Within rev-vdW-DF2, SnTe$_3$ [P2$_1$/m] (using the FeTe$_3$ cell parameters) is found to have a computed band gap of 0.00 eV.